First-principles data

DFT-PBE predicts that the molybdenum rhenium phosphide MoReP2 [P-3m1, No. 164] has a volume per atom of 14 Å³ per atom. RPBE gives Fe7Co4Pt3 [P4/mmm] (remark: doubtful: it includes the strain energy of another functional's geometry) a ΔEf of -0.1 eV atom⁻¹.